DFT (r2SCAN) predicts that InGaAl2N4 (indium gallium aluminum nitride) (space group I-42m) (-2.4% biaxial strain in the (001) plane) has a volume of 12 Å³ per atom.

r²SCAN+D3(BJ)-ATM gives BiSbV2O8 (space group P2) a formation energy of -2.1 eV atom⁻¹.

DFT (r2SCAN) predicts that TaP (tantalum phosphide) (space group I41md) (-3.6% uniaxial strain along [001], other dimensions held) has an average nearest-neighbour interatomic distance of 2.489 Å, a shortest P–X distance (X in the first shell) of 2.489 Å and a largest P–ligand distance in the first coordination shell of 2.514 Å.

PET-OMAD-S+D3(BJ) (machine-learned potential) gives InAlTe3 (space group P21/m) (remark: doubtful: it relaxed to a cell whose proportions differ from the given one's by over 8%) a bulk modulus B0 of 26 GPa.

GFN1-xTB (tight binding) gives Al4NAs3 (space group Amm2) (remark: doubtful: it relaxed to a cell whose proportions differ from the given one's by over 8%; without LO-TO splitting) a top zone-centre optical mode of 469 cm-1.

SevenNet-l3i5+D3(BJ) (machine-learned potential) gives CaClI (space group C2/m) a volume of 34 Å³ per atom.

DFT-PBEsol predicts that Sn3GeC2 (space group I-4m2) (remark: doubtful: the cell and its end members may not have kept one structure) has a mixing energy relative to Ge2C and Sn2C in the I-4m2 structure of 51.93 meV/atom.

PET-MAD-S 1.6 (machine-learned potential) gives BaCa2F6 (barium calcium fluoride) (space group Immm) a minimum optical phonon frequency ω_min at the Γ point (imaginary modes negative) of 110.3 cm-1.

HSE03 gives VIrGa (space group I4mm) a calculated band-gap energy of 0.0 eV.

DFT-PBEsol predicts that the Li-In compound Li2In (space group Cmcm) has a formation energy of -0.3 eV atom⁻¹.

SCAN+rVV10 predicts that AlGaSe5 (aluminum gallium selenide) (space group I-4) has a formation energy of -0.5 eV atom⁻¹.

HISS gives MgCdSe2 (magnesium cadmium selenide) (space group P-4m2) (-0.75% biaxial strain in the (100) plane) a calculated minimum direct band gap of 2.738 eV.